Calculated properties

Q: What does optB88-vdW on rev-vdW-DF2 geometries give for an ordered monolayer of the phosphonic acid C8H19O3P (R-PO(OH)2 → RPO3H* + ½ H2, R = octyl) on Cu(111) (clean surface) (coverage 3.64 molecules nm⁻², 1 per surface cell) (remark: not checked against measurements)?
A: The energy change per molecule on reaction of the gas with the uncoated surface (negative if energy is released) is -2.27 eV.

Task: estimate the rev-vdW-DF2 result for an ordered monolayer of the thiol C12H10S (R-SH → RS* + H*, R = biphenyl-4-yl, H* on a surface anion) on bare monoclinic HfO2(001) (2.53 molecules per nm², 2 per cell) (remark: not checked against measurements; includes a rearrangement of the surface).
Answer: energy change per molecule on reaction of the gas with the uncoated surface (negative if energy is released) -2.22 eV and areal reaction energy ΔE/A (uncoated surface and gas as reference, ΔE < 0 favorable) -5.6 eV/nm²

Task: estimate the rev-vdW-DF2 result for an ordered monolayer of the phosphonic acid C6H6F9O3P (R-PO(OH)2 → RPO3H* + H*, R = 1H,1H,2H,2H-perfluorohexyl, H* on a surface anion) on bare (0001)-oriented α-Al2O3 substrate (coverage 3.41 molecules nm⁻², 2 per surface cell) (remark: not checked against measurements; protons moved, so the layer isn't quite the equation's product; includes a rearrangement of the surface).
Answer: energy change per molecule on reaction of the gas with the uncoated surface (negative if energy is released) -3.99 eV and areal reaction energy ΔE/A (uncoated surface and gas as reference, ΔE < 0 favorable) -13.6 eV/nm²

Q: What does BEEF-vdW on rev-vdW-DF2 geometries give for an ordered monolayer of the thiol C11H24OS (R-SH → RS* + ½ H2, R = 11-hydroxyundecyl) on W(110) (clean surface) (coverage 3.54 molecules nm⁻², 1 per surface cell) (remark: not checked against measurements)?
A: The energy change per molecule on reaction of the gas with the uncoated surface (negative if energy is released) is -2.94 eV and the substrate work function before coating is 5.05 eV.

Q: What does BEEF-vdW on rev-vdW-DF2 geometries give for an ordered monolayer of the phosphonic acid C8H19O3P (R-PO(OH)2 → RPO3H* + ½ H2, R = octyl) on Mo(110) (clean surface) (coverage 4.09 molecules nm⁻², 2 per surface cell) (remark: not checked against measurements)?
A: The energy change per molecule on reaction of the gas with the uncoated surface (negative if energy is released) is -2.72 eV and the substrate work function before coating is 4.80 eV.

Q: What does r²SCAN+rVV10 on rev-vdW-DF2 geometries give for an ordered monolayer of the thiol C11H22S (R-SH → RS* + H*, R = undec-10-enyl, H* on a surface anion) on bare Cu2O(111) (3.23 molecules per nm², 1 per cell) (remark: not checked against measurements; a non-stoichiometric surface may be more stable; includes a rearrangement of the surface)?
A: The energy change per molecule on reaction of the gas with the uncoated surface (negative if energy is released) is -2.65 eV.